LAK ΔSCF on r2SCAN geometries gives the metal atom (of those within 4 Å) whose 1s level changes most at an O vacancy (charge +2) in amorphous In-Ga-Zn oxide (In:Ga:Zn = 1:1:2) (remark: not checked against measurements; a learned potential made the glass; some sites include a lasting rearrangement of the glass) an intersite spread in the chemical shift of the Zn 2p photoelectron binding energy (1σ, restricted to the 9 sites where that atom is Zn) of 0.16 eV. r2SCAN ΔSCF gives a random atom in amorphous In-Ga-Zn oxide (In:Ga:Zn = 4:1:1) (defect-free) (remark: not checked against measurements; a learned potential made the glass) a site-to-site variation (1σ) in the Zn 2p core-level shift across 8 sites of 0.22 eV, a Zn 2p BE shift vs. the defect-free film's Zn mean (average of the 5 sites with 4 O as bonded neighbors) of 0.02 eV and a Zn 2p BE shift vs. the defect-free film's Zn mean (average of the 3 sites with 5 O as bonded neighbors) of -0.11 eV. LAK ΔSCF on r2SCAN geometries gives the nearest metal to an H on metal at an O vacancy holding one H (charge -1; with two electrons trapped on metals) in InGaZnO4 with an amorphous structure (remark: not checked against measurements; a learned potential made the glass; some sites may ionize in a larger cell; some sites include a lasting rearrangement of the glass; most sites are probably less stable than at charge +1) an intersite spread in the chemical shift of the Zn 2p photoelectron binding energy (1σ, restricted to the 15 sites where that atom is Zn) of 0.20 eV. LAK ΔSCF on r2SCAN geometries gives a metal with a share of the trapped electrons at an O vacancy holding one H (charge -1; with two electrons trapped on metals) in amorphous oxide of In and Zn in the atomic ratio 1:5 (remark: not checked against measurements; a learned potential made the glass; most sites may ionize in a larger cell; most sites are probably less stable than at charge +1) an intersite spread in the chemical shift of the Zn 2p photoelectron binding energy (1σ, restricted to the 6 sites where that atom is Zn) of 0.36 eV. r2SCAN ΔSCF predicts that the metal atom (of those within 4 Å) whose 1s level changes most at interstitial H (charge +1) in amorphous In-Ga-Zn oxide (In:Ga:Zn = 1:3:6) (remark: not checked against measurements; a learned potential made the glass; some sites aren't minima in HSE06; some sites include a lasting rearrangement of the glass) has an intersite spread in the chemical shift of the Zn 2p photoelectron binding energy (1σ, restricted to the 10 sites where that atom is Zn) of 0.42 eV.